Calculated properties

formula	space group	system	functional	remark	result
MgCd₃S₂Se₂	Cm	-	PW91	-	electron effective mass 0.13 m_0
TaNbN2	P2/m	at 12 GPa	DFT (PBE)	-	near-Fermi-level density of states (DOS, window half-width ≈ 0.4 eV) 0.404 states/eV per atom
AuCuV2Te4	P-6m2	-	DFT (PBE)	-	magnetization M 0.52 μB per atom
GeSiC2	P3m1	+3.6% biaxial strain in the (11-20) plane, other dimensions held	MACE-MPA-0 (machine-learned potential)	without LO-TO splitting	highest Γ-point phonon frequency 680 1/cm